Calculations on CaPb2Br6 in R-3m with r2SCAN+rVV10 yield an electron mass m* in the basal (ab) plane of 0.33 mₑ and a c-axis electron effective mass of 8.8 mₑ. With r²SCAN, we obtain for KSbB2O6 in Cc a me* at 7° from the ab-plane normal of 0.55 mₑ, an effective mass mn* for electrons 7° away from the a axis of 0.60 mₑ and an electron effective mass along [010] of 0.88 mₑ. With r²SCAN, we obtain for Ba2Ru7O18 in P-1 an effective mass of electrons at an angle of 6° to the crystallographic b axis of 2.8 mₑ, a me* at 37° from the ab-plane normal of 6.8 mₑ and a conduction-band effective mass 43° off the bc-plane normal of 35 mₑ. With r²SCAN, we obtain for Y2Cu2O2SeS in P4mm an electron mass m* in the basal (ab) plane of 0.32 mₑ and a c-axis electron effective mass of 0.57 mₑ. Calculations on RbNaGa2Cl8 in R-3 with r2SCAN+rVV10 yield an electron mass m* in the basal (ab) plane of 0.55 mₑ and a c-axis electron effective mass of 0.67 mₑ. Calculations on LiNbSiO5 in C2/c with r²SCAN yield an electron effective mass at 3° from the c axis of 0.65 mₑ, a conduction-band effective mass 3° off the bc-plane normal of 1.7 mₑ and an electron effective mass along [010] of 19 mₑ. With r2SCAN+rVV10, we obtain for AgC5O3NH4S in C2 an electron effective mass along [010] of 1.6 mₑ and a me* (23° from [10−1]) of 41 mₑ. With r2SCAN+rVV10, we obtain for Na2Ga2Te3Se in C2 an electron effective mass at 17° from the c axis of 0.22 mₑ, an electron effective mass along [010] of 0.25 mₑ and a conduction-band effective mass 17° off the bc-plane normal of 0.28 mₑ. Calculations on KAgAl2Cl8 in R-3 with r2SCAN+rVV10 yield an electron mass m* in the basal (ab) plane of 0.47 mₑ and a c-axis electron effective mass of 0.55 mₑ. Calculations on Ho3TaO7 in C222_1 with r²SCAN yield a c-axis electron effective mass of 0.86 mₑ, an electron effective mass along [010] of 2.4 mₑ and a conduction-band effective mass along a of 3.7 mₑ. With r²SCAN, we obtain for Rb2CaZn2O4 in C2/m an electron effective mass at 3° from the c axis of 0.43 mₑ and an electron effective mass perpendicular to that direction of 0.35 mₑ. Calculations on Sr3Cr2MoO9 in P-3m1 with r2SCAN+U yield an electron mass m* in the basal (ab) plane of 1.9 mₑ and a c-axis electron effective mass of 14 mₑ.